- HfN6Ta3 [P21/m]: r2SCAN meta-GGA a 8.543 Å, b-axis lattice constant 3.075 Å, unit-cell parameter c 8.710 Å